First-principles data

We ran hybrid DFT (HSE06) on F8MgSrZn2(010) surface in Cmmm (7.0 Å film) and found that its calculated direct gap E_g,dir is 6.954 eV.
We ran DFT (PBEsol) on the (010) surface of In2PAs in Pmc21 (14.6 Å film) and found that its calculated direct gap E_g,dir is 0.577 eV.